Formula; Symmetry; Method; Calculated band gap E_g [eV]
ThH2S; Pmmn; HSE06 hybrid DFT; 2.64